Simulation summary

low-density a-InGaZnO4 (ρ = 5.53 g/cm³), O atom (bonded to 2 Ga and 1 Zn; 3.70 Å from the defect) at an O vacancy holding one H (charge +1; as H on metal; the missing O was bonded to 1 Ga and 3 Zn; nearest metals Ga at 1.9 Å, Zn at 2.1 Å, Zn at 2.7 Å, Zn at 3.3 Å and Zn at 3.4 Å); LAK on r2SCAN geometries (remark: such values missed their lab check; a learned potential made the glass); quadrupole coupling C_Q of ¹⁷O: 5.31 MHz